We ran DFT-r2SCAN on a Zn atom (bonded to 4 O; 3.32 Å from the defect) at interstitial H (charge -1; as H on metal; nearest metals Zn at 1.6 Å, Zn at 1.7 Å, Ga at 2.7 Å, In at 2.9 Å and In at 3.3 Å) in amorphous InGaZnO₄ generated with a cooling rate of 3 K/ps (remark: such values missed their lab check; a learned potential made the glass; usually not the lowest form at this charge) and found that its ⁶⁷Zn quadrupolar coupling constant C_Q is -30.9 MHz and its η (EFG) is 0.84.
When a Zn atom (bonded to 4 O; 3.31 Å from the defect) at an O vacancy (charge 0; the missing O was bonded to 2 In and 2 Zn; nearest metals In at 1.4 Å, Zn at 2.1 Å, In at 2.7 Å, Zn at 3.2 Å and Zn at 3.3 Å) in amorphous indium zinc oxide with an atomic In:Zn ratio of 1:3 is calculated with HSE06 on r2SCAN geometries (remark: such values missed their lab check; a learned potential made the glass; includes a lasting rearrangement of the glass; the sign means little, as η is near 1), the ⁶⁷Zn quadrupolar coupling constant C_Q is -16.6 MHz.
We ran HSE06 on r2SCAN geometries on a Zn atom (bonded to 4 O at 1.88 to 2.03 Å) in amorphous In-Ga-Zn oxide (In:Ga:Zn = 1:1:2) (defect-free, quenched sample 6) (remark: such values missed their lab check; a learned potential made the glass) and found that its ⁶⁷Zn quadrupolar coupling constant C_Q is -27.6 MHz.